{"compound": "boron-doped Si3Ge (P-4m2) containing 1.9×10²⁰ cm⁻³ of substitutional B_Si (0.521% of that sublattice)", "system": "ordered alloy, periodic array of neutral dopants, site next to 4 Si, undoped r2SCAN lattice, site symmetry -42m, no SOC", "method": "LAK on r2SCAN geometries", "remark": "the same calculation in HSE06 missed its lab check; another form is close in energy, and other methods may prefer it", "calculated bandgap shift upon doping, measured between the host-like band edges [eV]": -0.019}
{"compound": "quartz (silicon(IV) oxide)", "space_group": "P3221", "system": "Zr_Si–O_i pair, total magnetic moment 1 μB for q = +1 and 0 μB for q = 0", "method": "HISS", "remark": "it has rearranged away from the named sites; one vibration describes it poorly; such values missed their lab check", "Huang–Rhys S of the final charge state +1 after a vertical transition at the geometry of charge state 0": 75, "accepting-mode phonon energy ħΩ for charge state +1, along the +1/0 configuration coordinate [meV]": 25, "Huang–Rhys S of the final charge state 0 after a vertical transition at the geometry of charge state +1": 110, "accepting-mode phonon energy ħΩ for charge state 0, along the +1/0 configuration coordinate [meV]": 26, "0 K emission peak width (FWHM) for capture of a CBM electron by the +1 charge state [eV]": 0.51}
{"compound": "the aqueous cleavage of the Si-O bond of Si(CH3)(OH)2-OSi(OH)3 (a cluster model of a low-k organosilicate) by HF with HCl", "system": "3 further explicit waters, etchant at 1 mol/L, its parts already together, associative path", "method": "r2SCAN-D4/SMD//B3LYP-D4", "remark": "this method missed its lab check; the change with temperature is unreliable", "per-bond log10 TST rate (rate in s⁻¹) for 1 M preassociated etchant at T = 80 °C": 5.1}
{"compound": "atomic F overlayer on PtSi(011) with Si termination", "system": "b < a < c, θ(F) = 10.1 nm⁻²", "method": "RPBE on rescaled rev-vdW-DF2 geometries", "remark": "the same calculation in rev-vdW-DF2 missed its lab check on pure metals; the layer reconstructs the surface, and other reconstructions may be lower; metastable, as a structure with a displaced host atom lies lower", "reaction energy per F atom for HF(g) → F* + ½ H2(g), negative if exothermic [eV]": -1.03}
{"compound": "Co/Si-terminated CoSi(100) with F in a subsurface interstitial position", "system": "F areal density 1.3 nm⁻², energetically preferred site between 2.15 and 4.3 Å deep", "method": "RPBE on rescaled rev-vdW-DF2 geometries", "remark": "the same calculation in rev-vdW-DF2 missed its lab check on pure metals; the clean slab may be magnetic", "E_abs of F (gas ref. HF − 0.5 H2, exothermic negative) [eV]": 4.93}
{"compound": "indium gallium oxide (amorphous, 1 In per 5 Ga)", "system": "interstitial H (charge 0; as H on metal; nearest metals Ga at 2.2 Å, In at 2.8 Å, Ga at 2.8 Å, Ga at 3.0 Å and Ga at 3.1 Å)", "method": "DFT-HSE06", "remark": "not checked against measurements; a learned potential made the glass; the structure isn't a minimum in HSE06", "energy relative to the mean of the two neighbouring charge states, positive if this form is never stable, counting only the hydride at -1 [eV]": 1.88}
{"compound": "tin-doped InAlP2 (P-4m2) containing 3.4×10²⁰ cm⁻³ of substitutional Sn_Al (3.12% of that sublattice)", "system": "ordered alloy, periodically repeated neutral dopants, lattice constants fixed at the undoped r2SCAN values, no SOC", "method": "TASK on r2SCAN geometries", "remark": "not checked against measurements", "calculated mean in-gap impurity-band position ⟨EIB⟩ − E_VBM (majority spin) [eV]": 2.13, "calculated in-gap impurity band minimum above the VBM (majority spin) [eV]": 1.95, "calculated majority-spin in-gap impurity band maximum above the valence band edge [eV]": 2.19, "occupied fraction of the impurity-derived majority-spin gap states [%]": 98, "percentage tin character of the dopant-induced in-gap band in the majority spin channel [%]": 30, "contribution of the atoms neighboring Sn to the majority-spin in-gap impurity band [%]": 50}
{"compound": "gaseous Si(tBu)Cl2", "system": "name: (tert-butyl)dichlorosilicon", "method": "binary-encounter-Bethe (BEB) theory on G0W0 levels//ωB97X-D3(BJ)", "remark": "not checked against measurements", "electron energy at which the ionization cross section peaks [eV]": 69}
{"compound": "HfC", "space_group": "Fm-3m", "system": "Ge on Hf's site", "method": "optB86b-vdW on r2SCAN geometries", "remark": "not checked against measurements", "Ge impurity formation energy, referenced to bulk Ge and bulk Hf [eV]": 6.61}
{"compound": "orthorhombic dinickel silicide", "space_group": "Pnma", "system": "vacancy-mediated Cr diffusion, substitutional on the Ni site, paired with a Ni vacancy, b < a < c setting", "method": "RPBE on r2SCAN geometries", "magnetic moment of Cr at the transition state [μB]": 1.92}
{"compound": "NH2 adsorbed on the Ru(0001) surface precovered with 5.9 × 10^14 CH3/cm²", "system": "periodic surface cell of 1.02 square nanometres", "method": "optB88-vdW//rev-vdW-DF2", "remark": "the same calculation in rev-vdW-DF2 missed its lab check on clean surfaces", "formation energy referenced to gas-phase NH3 and H2 [eV]": -0.62, "change in E_ads with respect to the pristine surface (positive = less strongly bound) [eV]": 0.11}
{"compound": "cubic germanium", "space_group": "Fd-3m", "system": "Mn_Ge at the perfect screw dislocation, Burgers vector 1/2⟨110⟩, line along ⟨110⟩, core structure: glide set, reconstructed with a double period, one defect per 16.1 Å of line", "method": "HSE06 on r2SCAN geometries", "remark": "the same calculation in r2SCAN missed its lab check in Si; an electronic state is unsure", "binding energy to the dislocation (positive = attractive) at a Fermi level 0.17 eV above the VBM [eV]": 1.20, "binding energy to the dislocation (positive = attractive) at a Fermi level 0.42 eV above the VBM [eV]": 1.05}
{"compound": "regular Si-O bond near the interface of SiO2 on the polar faces of Al0.25Ga0.75N", "system": "1.4 Å into the amorphous SiO2 from interface 2, the N face, (000-1), of Al0.25Ga0.75N against SiO2, total charge 0, reaction: Si-O + H2 → Si-H + H-O", "method": "r2SCAN+rVV10 + transition-state theory with a kT/h prefactor", "remark": "one path at one site in one model; the bonds that change differ from those named; the products have a lower arrangement; not checked against measurements", "zero-point-corrected log10 of the reverse reaction rate in s⁻¹ at 125 °C": 0.1, "zero-point-corrected log10 of the reverse reaction rate in s⁻¹ at 400 °C": 5.6}
{"compound": "fluorinated (-111) facet of m-HfO2 carrying 18.3 F per square nanometre", "system": "reaction Hf(DME)* + 4 F* → Hf vacancy + HfF4(DME)(g) (DME = 1,2-dimethoxyethane) at a top Hf atom (originally bonded to 6 F; already out on the surface, 6.3 Å from its lattice site), 1.31 nm² cell of a rebuilt version of the surface", "method": "RPBE//r2SCAN+rVV10", "remark": "not checked against measurements; includes a rearrangement of the surface; the surface has many rebuilt forms, and lower ones may exist; the surface is metastable, as it has a lower form", "energy change on desorption of the etch product [eV]": 0.62}
{"compound": "pristine Mo(110)", "system": "Cl atom (bonded to 3 Mo of the surface) of reacted SiH3Cl (split into SiH2 (on Mo), H (on Mo) and Cl (on Mo)), θ = 0.89 nm⁻²", "method": "PBEsol ΔSCF on r2SCAN+rVV10 geometries", "remark": "not checked against measurements; other products may be lower", "Cl 2p3/2 binding energy shift relative to Cl bonded to Si in gas-phase SiH3Cl (work function of the adsorbate-free surface added) [eV]": -2.11}
{"compound": "interfacial Sn in the Rh(111)/N-TiN(111) coincidence interface (N-terminated TiN)", "system": "solute coverage 1 atom per 1.00 nm², 16:13 coincidence cell, 13.9° rotation, TiN strained -0.4% and -0.4%", "method": "RPBE", "remark": "the same calculation in r2SCAN missed its lab check; an idealized interface, with no sites tried inside the TiN", "change in Griffith work of interfacial separation per solute atom (Rice-Wang, negative if embrittling), solute on the rhodium fracture surface [eV]": -1.14}
{"compound": "hydroxylated monoclinic ZrO2(001) with 7.5 bridging OH per nm²", "system": "etch step HBr(g) → Br (on 1 Zr) + H (on 1 O) (HBr splitting its H-Br bond, starting over Zr and O), lateral cell size: 1.07 nm²", "method": "r2SCAN+rVV10", "E_HOMO (slab, before reaction, vs. vacuum) [eV]": -7.10, "lowest unoccupied level of the slab relative to the vacuum level before reaction [eV]": -2.71, "outward supercell dipole with surface-bound products minus that of the starting surface [e Å]": -0.20}
{"compound": "a-Al2O3/a-InGa3Zn2O8 stack", "system": "Zn atom (bonded to 3 O at 1.97 to 2.19 Å and 1 Ga at 2.39 Å; 1.9 Å from the defect's centre; 0.2 Å into the amorphous InGa3Zn2O8 from the interface) at an O vacancy (charge 0; 0.2 Å into the amorphous InGa3Zn2O8 from the interface) in a stack", "method": "HSE06 ΔSCF", "remark": "atoms' shifts narrowly missed their lab check; one small model of the interface", "EB(Zn 2p, with defect) − EB(Zn 2p, same atom without defect) [eV]": -0.21}
{"compound": "Be-Zr co-doped wurtzite GaN with 4.17% Be and 4.17% Zr on the cation sites", "system": "fully relaxed, one Ga44Be2Zr2N48 SQS, uniform switching through the layered hexagonal (P6_3/mmc) structure", "method": "r2SCAN+rVV10", "transition-state volume per cation [Å³]": 22.30, "(c/a)_TS": 1.435, "calculated energy gap (at the transition state) [eV]": 1.9}
{"compound": "H2O2-mediated oxidation of the Si-Si bond of SiH3-SiH3 (cluster model for Si) in water", "system": "stepwise oxidation mechanism, 2 additional explicit waters, etchant concentration 1 mol/L", "method": "B3LYP-D4/C-PCM", "remark": "this method missed its lab check", "G(top) − G(bottom) at 25 °C for the two points that set the ωB97M-V barrier [kJ mol⁻¹]": 121.5}
{"compound": "yttrium on the hafnium site near the interface of a-HfO2 on a-InGaZn4O7", "system": "site in the amorphous HfO2 film, 0.7 Å off interface 1, CN = 5 (O)", "method": "DFT-HSE06", "remark": "one site in one model; involves a charge at which the stack's own anions bond to each other; this method missed its lab check", "(+1/-1) charge transition level above the VBM of amorphous InGaZn4O7 [eV]": 1.65, "E_CBM(a-InGaZn4O7) − ε(+1/-1) [eV]": 0.82, "(+1/-1) charge transition level above the VBM of amorphous HfO2 [eV]": 1.38, "E_CBM(a-HfO2) − ε(+1/-1) [eV]": 4.18}
{"compound": "AlH2* → AlH* + H* step on a η2-CuAl(001) slab with Al/Cu termination, Miller indices referred to axes b < c < a", "method": "harmonic transition-state theory on RPBE//rev-vdW-DF2", "log10 of the forward rate constant in s⁻¹ at 200 °C": 7.9, "log10 of the forward rate constant in s⁻¹ at 300 °C": 8.9, "log10 of the forward rate constant in s⁻¹ at 400 °C": 9.5, "log₁₀(k_−1/s⁻¹), reverse step, per site with θ = 1 for each reacting adsorbate, T = 300 °C": 8.7}
{"compound": "SiGe (F-43m) with Be replacing 3.12% of the Si atoms (7.3×10²⁰ cm⁻³)", "system": "ordered alloy, periodically repeated neutral dopants, lattice constants fixed at the undoped r2SCAN values, no SOC", "method": "LAK on r2SCAN geometries", "remark": "not checked against measurements", "EV − EF (undoped host with the same number of holes in jellium) [eV]": 0.439}
{"compound": "monoclinic hafnium(IV) oxide", "system": "C_O–Ti_Hf pair, charge +2, on the O site with 3 Hf at 2.04 to 2.14 Å, atom: O with 1 C at 1.50 Å, 2 Hf at 2.18 to 2.19 Å and 1 Ti at 2.32 Å, 1.5 Å from the defect", "method": "r2SCAN ΔSCF", "remark": "such values missed their lab check", "ΔEB(O 1s) relative to the same site in the perfect lattice [eV]": 1.83, "O 1s core-level shift with respect to the site-averaged pristine bulk value [eV]": 1.58, "initial-state contribution to the O 1s core-level shift relative to the same site in the perfect crystal [eV]": 1.96, "final-state contribution to the O 1s core-level shift relative to the same site in the perfect crystal [eV]": -0.13}
{"compound": "Cl elimination from adsorbed SiClF to adsorbed SiF on Si-terminated ZrSi2(021) (lattice axes c < a < b)", "method": "RPBE//rev-vdW-DF2", "remark": "not checked against measurements", "ΔE_rxn (species adsorbed separately) [eV]": -0.60}
{"compound": "Al0.75Sc0.25N with 6.25% cation-site Si doping compensated by 2.08% cation-site vacancies in the layered-hexagonal (h-BN-type) phase, layers held planar", "system": "on a wurtzite-phase (0001) template at +2% epitaxial strain, single quasirandom Al32Sc12Si3N48 supercell", "method": "DFT-PBEsol", "remark": "not checked against measurements", "unit-cell parameter a [Å]": 3.283, "unit-cell dimension along the c axis [Å]": 4.375}
{"compound": "bare tetragonal SrTiO3(001), TiO2-ended", "system": "ordered monolayer of the alcohol C8H18O (R-OH → RO* + H*, R = octyl, H* on a surface anion)", "method": "BEEF-vdW on rev-vdW-DF2 geometries", "remark": "not checked against measurements; a small difference, which magnifies errors", "reaction energy per additional molecule as coverage goes from 3.30 to 4.95 nm⁻² (negative if favourable) [eV]": -1.2}
{"compound": "amorphous In2O3 network", "system": "one He atom, lowest-energy interstitial site of one cell, centre 2.18 Å from the nearest pristine host atom, shortest contact with the host He···O 2.28 Å", "method": "PBE0-D3(BJ) on r2SCAN+rVV10 geometries", "remark": "not checked against measurements; a learned potential made the glass", "E(host + dissolved gas) − E(host) − E(free gas) [eV]": 0.49}
{"compound": "indium zinc oxide (amorphous, 1 In per 5 Zn)", "system": "O atom (bonded to 4 Zn; 3.55 Å from the defect) at interstitial H (charge +1; as a hydroxyl; nearest metals Zn at 2.3 Å, Zn at 2.4 Å, Zn at 2.5 Å, Zn at 2.6 Å and Zn at 3.1 Å)", "method": "LAK on r2SCAN geometries", "remark": "such values missed their lab check; a learned potential made the glass", "¹⁷O C_Q [MHz]": -1.13}
{"compound": "a bilayer of boron phosphide on MoSSe (S-Mo-Se from the bottom) sliding from AbA Ba to AbA Cb stacking", "system": "sites lettered from the bottom, anions in capitals, strained to a common lattice", "method": "HSE06-D3(BJ) on r2SCAN+rVV10 geometries", "remark": "not checked against measurements", "change in the electrostatic potential discontinuity, top-side minus bottom-side vacuum [mV]": 96.2, "switchable out-of-plane polarization P_2D (half the absolute change in dipole per area) [pC/m]": 0.426}
{"compound": "gallium zinc oxide (amorphous, 1 Ga per 1 Zn)", "system": "O atom (bonded to 1 Ga and 2 Zn; 2.69 Å from the defect) at an O vacancy holding one H (charge -1; as H on metal; the missing O was bonded to 2 Ga and 1 Zn; nearest metals Ga at 1.4 Å, Ga at 2.0 Å, Zn at 2.0 Å, Ga at 3.3 Å and Ga at 3.5 Å)", "method": "DFT-r2SCAN", "remark": "such values missed their lab check; a learned potential made the glass; metals trap two of the electrons; includes a lasting rearrangement of the glass", "¹⁷O C_Q [MHz]": 4.71, "electric field gradient asymmetry parameter": 0.83}
{"compound": "Aurivillius-phase strontium bismuth tantalum oxide", "space_group": "Cmc21", "system": "Ga_Sr defect, under the most favourable growth conditions for the dopant, Δμ_Ga = -1.84 eV and Δμ_Sr = -5.01 eV relative to the elemental phases", "method": "r2SCAN with HSE06 band edges", "remark": "not checked against measurements", "defect formation energy ΔHD,q (q = +1, EF = EV) [eV]": -0.61, "defect formation energy ΔHD,q (q = 0, EF = EV) [eV]": 2.63, "defect formation energy ΔHD,q (q = -1, EF = EV) [eV]": 5.53, "formation energy ΔEf with the Fermi level at the center of the bandgap [eV]": 1.27}